Calculated properties

According to r²SCAN+rVV10//rev-vdW-DF2, TiBr₂* → TiBr* + Br* on C49 TiSi₂(021) (Si-terminated, a < c < b setting) (remark: this method puts whole depositions too far uphill) has a Δ_rE for separately adsorbed species of -0.36 eV.

At the r²SCAN molecular dynamics level, one impact of a neutral 15 eV He atom on bare W(100) (incident along the normal, on a line that passes 1.16 Å from W at the top and 1.63 Å from W at the top, slab at 0 K) (remark: not checked against measurements; one trajectory, not a mean) shows a final kinetic energy of the scattered He atom of 9.58 eV, an E_f/E_i of the scattered He of 63.9 %, an outgoing angle of the reflected helium atom with respect to the surface normal of 26 ° and an angle between the incoming and outgoing velocity vectors of the reflected helium of 154 °.

According to transition-state theory on HSE06-D3(BJ)//r²SCAN+rVV10, H2 adsorbed on a full inhibitor layer of (dimethylamino)trimethylsilane (bound by SiMe3(NMe2) + H* → SiC3H9* + C2H7N; 2.8 per nm²) on amorphous SiO₂ with 4.1×10¹⁴ OH/cm² (supercell area 1.45 nm², p_gas = 10 Pa) (remark: r2SCAN+rVV10 missed its lab check on layers' densities and losses; one patch of a glass that a learned potential made; the slab has a lower form) has a log10(equilibrium coverage) of the molecularly adsorbed species at 250 °C, as a fraction of sites and with reactions neglected of -6.4.

According to HSE06, Geᵢ in germanium-I (at the measured lattice, charge +1, spin 1/2, about Cs symmetry, nucleus: Ge with 5 Ge at 2.41 to 2.82 Å, 5.13 Å from the atom with the most spin) (remark: this charge is never the stable one; the isotropic part lacks core polarization) has a germanium-73 hyperfine tensor eigenvalue closest to zero of -15.7 MHz, a ⁷³Ge A-tensor principal component (second largest in magnitude) of -16.3 MHz and a ⁷³Ge principal hyperfine coupling constant (largest in magnitude) of -21.4 MHz.

According to PBEsol, the 180° domain wall on (100) in tetragonal BaTiO3 (at -2.5% biaxial strain across the polar axis) (remark: not checked against measurements) has a domain wall energy of 27.8 mJ/m², an energy barrier for domain-wall motion by one step, per unit area of 122.6 mJ/m² and a polarization change from one side of the DW to the other of 101.7 μC/cm2.

According to HSE06+rVV10 on r²SCAN+rVV10 geometries, single Co adatom on a free-standing pristine InSe monolayer (remark: the same calculation in r2SCAN+rVV10 missed its lab check) has a binding energy at the global-minimum site with respect to the free atom, positive if bound of 2.19 eV and a penetration transition-state energy vs. free atom of -1.02 eV.

At the CCSD(T)//ωB97X-D3(BJ) level, O⁺ fragment ion production via e⁻ + RuO₃F → RuO₂F + O⁺ + 2e⁻ in the gas phase (remark: not checked against measurements; some of this molecule's thresholds have a large triples correction) shows a thermochemical threshold E_th(0 K) of 16.72 eV.

At the HSE06 level, Zn_Al in 2H-aluminium nitride (ground-state structure at each charge state q) (remark: not checked against measurements) shows a V_rel (q = +1, E_F = VBM) of 4.7 Å3, a relaxation volume in charge state +1 with the Fermi level at the conduction band minimum of 11.6 Å3, a slope of defect formation energy vs. (001) biaxial tensile strain, charge state +1, Fermi level at VBM of -17 meV/%, a minimum ∂E_form/∂ε over orientations, uniaxial tension along [100] with lateral relaxation, charge state +1, Fermi level at E_v of -44 meV/% and a max. dE_f/dε over orientations (uniaxial stress ∥ [100], tensile ε > 0, q = +1, E_F = E_VBM) of 13 meV/%.

At the detailed balance with unit sticking on optB88-vdW//rev-vdW-DF2 level, HF adsorbed at the Al-terminated γ-TiAl(110) surface (remark: the same calculation in rev-vdW-DF2 missed its lab check on binding energies; some starts fell apart, so it may be short-lived) shows a log10 of the rate constant for desorption in s⁻¹ at 200 °C of 11.0, a log10 of the rate constant for desorption in s⁻¹ at 300 °C of 11.4 and a log10 of the rate constant for desorption in s⁻¹ at 400 °C of 11.6.

At the DLPNO-CCSD(T)/CBS//B3LYP-D4 plus ωB97M-V/SMD solvation with no outer waters level, [Zn(H₂O)₆]²⁺ + N₂H₄ ⇌ [Zn(N₂H₄)(H₂O)₅]²⁺ + H₂O in water (ligand, in any protonation state: hydrazine) (remark: the same calculation in ωB97M-V/SMD missed its lab check; the method's mean absolute error on like measurements is 9.5 log units) shows a decadic logarithm of the complexation constant at 25 °C of 3.6.

At the r2SCAN level, Al-site Cl at the coincidence interface of Al₃Sc(111) on O-terminated α-quartz SiO₂(0001) (1 solute per 0.87 nm², 3:4 surface unit cell match, twist angle 30°, SiO₂ strain 1.7% and 1.7%) (remark: not checked against measurements; an idealized interface, with no sites tried inside the SiO2; the partner has distorted; a lower structure may exist; a lower, rearranged form isn't counted; the conductor would break within itself first; the fracture surfaces are metastable; the bare oxygen-rich face may have a lower form) shows a free-surface segregation energy from a substitutional site in bulk Al₃Sc (negative if bound), solute on the Al₃Sc fracture surface of -4.19 eV.

According to DD-r²SCAN, Fᵢ-Sb_Si in c-elemental silicon (ground-state structure at each charge state q) has a lowest principal value of the force dipole tensor at defect charge q = 0 (positive when it dilates the crystal) of 11.6 eV, a middle principal value of the elastic dipole tensor P_ij at q = 0 (positive = expands the crystal) of 11.9 eV and a largest eigenvalue of the defect force-dipole tensor at charge 0 (positive when the defect expands the lattice) of 11.9 eV.